First-principles data

r2SCAN run on B₁₁Ta₈ [Imm2] finished: volume = 10.4 Å3/atom
r2SCAN run on CMgSc₃ [Pm3̄m] finished: computed band gap E_g = 0.00 eV
r2SCAN run on CuHfIr [Cmcm] finished: ΔE_f = -0.69 eV atom⁻¹
r2SCAN run on AlNZr₂ [P6₃/mmc], interstitial boron atom finished: B–host binding energy for a single guest atom = 0.31 eV, excess volume of the cell with one added B atom over the pristine cell = -3.1 Å³, total magnetic moment of the cell with one extra B atom relative to the pristine cell = 0.00 μ_B